DFT results

formula & system & theory & remark & ΔG(TS3, Si–O cleavage + H transfer) vs. separated reactants at 25 °C [kJ mol⁻¹] \\
\hline
bond-breaking attack by aqueous HF, with HCl present, on the Si–O bond of the low-k SiOCH model cluster Si(CH$_{3}$)$_{2}$(OH)–OSiH$_{3}$ & extra explicit H2O: 3, etchant: 1 mol/L, preassociated, mechanism: associative & PBE0-D3(BJ)/SMD//B3LYP-D4 & this method missed its lab check; in ωB97M-V/SMD it lies below a neighboring minimum, so is no barrier from that side & 59.3 \\